When barium manganese nitride (BaMn2N2) [I4/mmm, tetragonal] is calculated with r2SCAN, the energy of formation is -0.67 eV per atom.
We ran r2SCAN+rVV10 on potassium gold arsenide (K3Au3As2) [R-3m, rhombohedral] and found that its net moment is 0.00 μB per atom.
When Ba2CdTl2Pb [P3m1] is calculated with r2SCAN, the net moment is 0.00 μB per atom.
When MnPTe3 [R-3, rhombohedral] is calculated with r2SCAN+rVV10, the density is 5.37 g/cm³, the energy above competing phases is 79 meV/atom and the cohesive energy is 3.10 eV/atom.
When In2SnS4 [Fd-3m] is calculated with r2SCAN, the density is 4.40 g/cm³, the energy above competing phases is 106 meV/atom and the cohesive energy is 3.42 eV/atom. Measurements on In11Sn5.5S22 (alloy) find a density of 4.98 g/cm³ (single crystal, experimental density).
When Na2CuFe3O8 [C2/m] is calculated with r2SCAN, the net moment is 0.50 μB per atom.
We ran r2SCAN+rVV10 on lanthanum iodide (La3I7) [P-3, trigonal] and found that its volume is 42.3 Å³ per atom.
When MgFe3O2(PO4)2 [C2, monoclinic] is calculated with a study of an altermagnet's splitting in HSE06 (with r2SCAN+U's k-mesh correction) (remark: from a coarse k-mesh), the mean altermagnetic splitting in HSE06 is 0.307 eV.
We ran HSE06 on calcium tin bromide (Ca5SnBr6) [C2/m, monoclinic] and found that its calculated band gap is 1.85 eV.
When BiGa3S6 [R3] is calculated with HSE06, the calculated band gap is 2.15 eV.
When double perovskite La2NiTiO6 is calculated with r2SCAN+U, the spin polarisation of a current along its best direction is 0.0 %, the largest altermagnetic splitting is 0.00 eV, the mean altermagnetic splitting is 0.000 eV and the lead of the best altermagnetic order over the best other is -5.6 meV per magnetic atom.
When the Th-V-Fe compound Th2V2Fe15 [R-3m, rhombohedral] is calculated with r2SCAN, the energy of formation is 0.00 eV per atom.